Computed values

OFR2 predicts that Zr4CN (space group I-4m2) (remark: doubtful: it includes the strain energy of another functional's geometry) has a heat of formation of -1.05 eV per atom. LDA gives hexagonal AuCaP (space group No. 194) a heat of formation of -0.98 eV per atom. rMS-RPBEl gives Tl3SbS3 (space group Cm) (remark: doubtful: it includes the strain energy of another functional's geometry) a heat of formation of 0.06 eV per atom. PBEsol gives Ga6P3NSb2 (space group Cm) a heat of formation of -0.16 eV per atom. SevenNet-0 (machine-learned potential) predicts that Rb2CdF2Br2 (space group I4/mmm) has a heat of formation of -2.02 eV per atom. SevenNet-0 (machine-learned potential) gives monoclinic NbTaSnS5O (space group No. 8) a heat of formation of -1.00 eV per atom. PBEsol predicts that tetragonal Ni2Ir3Co3Si4 (space group No. 121) has a heat of formation of -0.37 eV per atom. HSE06+D3(BJ) predicts that monoclinic TaOBr2I (space group No. 12) has a heat of formation of -1.61 eV per atom. rSCAN gives trigonal Ga3InSb2 (space group No. 164) a heat of formation of 0.11 eV per atom. r2SCAN predicts that tetragonal Ir2RhSc (space group No. 123) has a heat of formation of -0.67 eV per atom. PET-OMAD-S (machine-learned potential) predicts that orthorhombic HgCdSTe (space group No. 25) has a heat of formation of -0.33 eV per atom. AM05 gives tetragonal RbBrF (space group No. 139) a heat of formation of -1.99 eV per atom. r2SCAN-L predicts that tetragonal Co2LuBGe (space group No. 107) (remark: doubtful: it includes the strain energy of another functional's geometry) has a heat of formation of -0.50 eV per atom. r2SCAN gives Ba6Sn2PbGe3 (space group C2) a heat of formation of -0.75 eV per atom. SCAN+rVV10 gives orthorhombic AlGaMn4 (space group No. 65) (remark: doubtful: it includes the strain energy of another functional's geometry) a heat of formation of 0.00 eV per atom. PBEsol gives MgPb3Sn2Te6 (space group C2/m) a heat of formation of -0.41 eV per atom. SOGGA11 predicts that trigonal Mo4SSe7 (space group No. 156) (remark: doubtful: it includes the strain energy of another functional's geometry) has a heat of formation of -0.39 eV per atom. PBEsol predicts that MnCo2Sn4 (space group R-3m) has a heat of formation of 0.04 eV per atom. HSE06 predicts that triclinic AlTlCu2Se3S (space group No. 1) has a heat of formation of -0.58 eV per atom. vdW-DF-cx gives monoclinic V2Se5 (space group No. 11) (remark: doubtful: it includes the strain energy of another functional's geometry) a heat of formation of -0.40 eV per atom. RPA@r2SCAN gives tetragonal Ni2TiSi2 (space group No. 139) a heat of formation of -0.54 eV per atom. r2SCAN predicts that NaAgCdSnS4 (space group I-4) has a heat of formation of -0.71 eV per atom. r2SCAN gives monoclinic Cd2Pb2S3Te (space group No. 6) a heat of formation of -0.60 eV per atom. PBEsol gives Al4Se3S2 (space group C2/m) a heat of formation of -0.76 eV per atom.